DFT results

## bare α-Al2O3(0001), surface Al atom (bonded to 3 O, and to F of the adsorbate; 0.3 Å above the adsorbate-free surface's top heavy atom; one of 3 alike) beside intact adsorbed TiF4, coverage 0.73 per nm²
r²SCAN ΔSCF on r²SCAN+rVV10 geometries results
remark: its lab check passed, but had no case like this; partly dissociated, with a bond stretched by over 18%
Al 2p3/2 CLS relative to the substrate component: 0.45 eV
Al 2p3/2 initial-state shift vs. the substrate line: -0.03 eV
screening component of the substrate-referenced aluminum 2p3/2 binding-energy shift: 0.48 eV